Calculated properties

Compound, Space group, Case, Method, Remark, Result
In3Ga3AlP7, R3m, -, PBE+D3(BJ), doubtful: it includes the strain energy of another functional's geometry, E_form -0.33 eV/atom
B2NP, P-4m2, -, PW91, -, E_form -0.45 eV/atom
delta′-NbN, P63/mmc, at 10 GPa, DFT (PBE), -, "in-plane ρλ product 24.60 10⁻¹⁶ Ω m²; bulk resistivity × MFP, c direction 16.53 10⁻¹⁶ Ω m²"
PtSe, P4_2/mmc, -, MACE-MPA-0 (machine-learned potential), -, E_form -0.29 eV/atom
ScInN2, Pmm2, -, DFT (PBEsol), -, longest N–neighbour distance in the first coordination sphere 2.333 Å
Ge2SbPTe5, P3m1, -, rev-vdW-DF2, -, E_form -0.02 eV/atom
Ta10Ge5Si, Fmm2, +2.4% equibiaxial strain in (001), DFT (PBEsol), -, atomic volume 16.7 A^3/atom
Rb5PH2, P4/mmm, -, PET-OMat-S+D3(BJ) (machine-learned potential), -, elastic tensor component C11 24.76 GPa; elastic tensor component C12 3.48 GPa; elastic tensor component C13 0.21 GPa; elastic tensor component C33 5.95 GPa; elastic tensor component C44 -3.76 GPa
Be3ZnS2Se2, I4/mmm, -, DFT-LDA, doubtful, D(E) averaged from about 0.2 eV below to about 0.2 eV above EF 0.084 states/eV per atom
SnCdO2, P2_1/m, -, HSE06@PBE, -, calculated bandgap energy 1.08 eV
LiNO3, R-3c, -, PBE0@PBE, -, calculated lowest direct band-gap energy E_dir 6.402 eV
PdCd3, Pm-3m, -, DFT-LDA, -, E_form -0.23 eV/atom